Calculations on Ba₈Pt₃Pd₂ (space group C2/m) with r2SCAN+rVV10 yield a density of states within about 0.4 eV of the Fermi level of 0.501 states/eV per atom.